Rh5Ge2Si (Pbam) by rev-vdW-DF2 (remark: doubtful: it includes the strain energy of another functional's geometry) => energy of formation -0.5 eV/atom
LiBiZr2O6 (R3) by HLE16 => calculated widest gap near the Fermi level 4.074 eV, calculated gap between filled and empty levels 4.074 eV
La2Zn2Al3 (P21/m) by HSE06 hybrid DFT => density of states within about 0.4 eV of the Fermi level 0.395 states/eV per atom
HfZrGa2(110) surface (I41md), slab thickness = 8.1 Å by DFT-LDA => density of states within about 0.2 eV of the Fermi level 0.896 states/eV per atom
MgVO3 (Cmcm), point defect Sb_Mg, 1 out of 6 by DFT (PBEsol) => net spin moment of the cell 7 μB, largest spin moment on one atom 0.980 μB
Sc4AgAl3 (Pmmm), point defect Vac_Sc (q = 0) (next to 2 Ag and 6 Al), periodic cell with 32 atoms by r2SCAN meta-GGA => mean outward shift of the defect site's first shell of neighbours -0.368 Å, largest shift of a host atom 0.419 Å
Hf3C2Sn (P63/mmc), neutral B interstitial, 36-atom cell by r2SCAN meta-GGA => largest shift of a host atom 0.204 Å
In3GaS6 (P1) by r2SCAN meta-GGA => median energy of the optical transitions 6.098 eV
ZnCdSn2O6 (R3) by DFT (PBEsol) (remark: doubtful) => mean electronic relative permittivity 5.154, long-wavelength refractive index (mean over directions) 2.270
Zr4AlC3 (P63/mmc), point defect C_Al (q = 0), periodic cell with 48 atoms by HSE06 hybrid DFT => density of states within about 0.4 eV of the Fermi level 0.204 states/eV per atom
GaSF (R3m) by r2SCAN+D3(BJ) => calculated smallest direct gap 3.922 eV
Ag2NiGaF8(010) surface (Cmmm), slab thickness = 7.4 Å by r2SCAN+rVV10 => density of states within about 0.2 eV of the Fermi level 0.290 states/eV per atom, spin polarisation near the Fermi level 82.96 %, largest spin moment on one atom 1.527 μB
TiIr (Cmcm), (010) surface, 4.1 Å film by DFT (PBEsol) => work function 4.4 eV
TiTaV2O6 (R3), point defect Ta_V (q = 0) (site 1 of 2), periodic cell with 40 atoms by r2SCAN meta-GGA (remark: doubtful) => mean outward shift of the defect site's first shell of neighbours -0.036 Å, largest shift of a host atom 0.081 Å
CdHgZn4S6 (P3m1) by HSE06 hybrid DFT => calculated widest gap near the Fermi level 1.967 eV, calculated gap between filled and empty levels 1.967 eV
Y4Hf2ZrO12 (P1) by DFT (PBEsol) (remark: doubtful) => mean electron mass 1.81 m_e
Cs2VF4(001) surface (I4/mmm), slab thickness = 14.6 Å by DFT (PBEsol) (remark: not the ground state; doubtful: the result may have an error that comes from the set-up or the analysis) => electron affinity 1.3 eV
Sr3MgV2O9 (P-3m1), point defect Mo_V, 1 out of 6 by HSE06 hybrid DFT (remark: doubtful: it includes the strain energy of another functional's geometry) => substitution energy 1.3 eV
Sc3Zr(110) surface (P4/mmm), slab thickness = 9.0 Å by HSEsol => work function 2.8 eV
PtN2 (platinum dinitride) (Pa-3), point defect Zn_N, 1 out of 16 by r2SCAN meta-GGA (remark: doubtful) => substitution energy 4.7 eV
BaAuIn2Ge (I4mm), point defect Vac_Au (q = 0), periodic cell with 25 atoms by rev-vdW-DF2 => density of states within about 0.4 eV of the Fermi level 0.400 states/eV per atom
Ba2Ca2Ag4Te3SF4 (I4mm) by SevenNet-l3i5 (machine-learned potential) => energy of formation -1.9 eV/atom
Sn7Ge2Si5 (Imm2), point defect Bi_Sn (site 6 of 7), 1 out of 14 by r2SCAN meta-GGA => density of states within about 0.4 eV of the Fermi level 0.195 states/eV per atom
Ba6Ni5O15 (R32), point defect Ag_Ni (site 2 of 3), 1 out of 5 by AM05 => net spin moment of the cell 5 μB, largest spin moment on one atom 1.734 μB